DFT results

Compound  Symmetry  Functional  Result
(0 1 0) orthorhombic CsTaB₂O₆ surface  Pmn2₁  DFT-r2SCAN  surface energy σ 0.45 J/m2
(1 1 0) cubic YPd₃O₄ surface  Pm3̄n  DFT-PBEsol  surface energy σ 1.18 J/m2
rhombohedral Ba₄ZrO₆  R3̄c  DFT-HSE06  theoretical Eg 4.58 eV
(1 0 0) orthorhombic Nb₅SiSb₂ surface  Pnma  r2SCAN+rVV10  work function 4.01 eV